DFT results

Q: What does DD-PBE0 on HSE06 geometries give for Si on the Zr site neighboring Si on the Zr site (SiZr–SiZr) in monoclinic ZrO$_{2}$ (charge -1, spin 1/2, about C1 symmetry, nucleus: Zr with 7 O at 2.03 to 2.31 Å, 5.79 Å from the atom with the most spin) (remark: hardly checked against measurements for such a metal; this charge is never the stable one; much of the isotropic part may be the PAW potential's error; the isotropic part is numerically unsure by about 3 MHz; the orbital term is left out, and may be large; the isotropic part lacks core polarization)?
A: The isotropic hyperfine parameter a for zirconium-91 is -8.66 MHz.